According to LDA, trigonal platinum ditelluride (PtTe2) (space group No. 164) (uniaxially strained by -1% along [11-20]) has a min. optical phonon freq. at Γ (imag. as negative) of 101.5 cm-1.
According to HISS, rhombohedral AlFe4VSi2 (space group No. 166) (-2.25% biaxial strain in (10-10), no Poisson relaxation) has a min. optical phonon freq. at Γ (imag. as negative) of 251.6 cm-1.